Calculated properties

HfS<sub>8</sub>Ti<sub>2</sub>Zr (Pm, no. 6), -3.6% biaxial strain in the (001) plane by DFT-PBEsol (remark: doubtful: the gap is so narrow that the bands may be inverted) → m<sub>e</sub>* 1.96 m0
Br<sub>3</sub>Cl<sub>3</sub>Cs<sub>2</sub>Tl<sub>2</sub> (Fmm2, no. 42), -1.6% uniaxial strain along [010] by r2SCAN+D4 → m<sub>e</sub>* 0.27 m0
Pb<sub>3</sub>SeTe<sub>3</sub>Zn (R3m, no. 160) by AM05 → m<sub>e</sub>* 0.52 m0
BiIn<sub>3</sub>O<sub>6</sub> (R3, no. 146), +2.4% biaxial strain in the (11-20) plane, other dimensions held by DFT-PBE → m<sub>e</sub>* 1.05 m0